monolayer BN on a polar monolayer of α-In2Se3-type Ga2Se3, √7×√7 on √3×√3 cells, rotated by 11°, the polar layer strained to fit, as the polar layer's dipole switches from away from BN to toward it
functional: optB86b-vdW
remark: not checked against measurements; sensitive to the choice of valence shells
total-energy change per area, ΔE_tot/A: 0.42 meV/Å²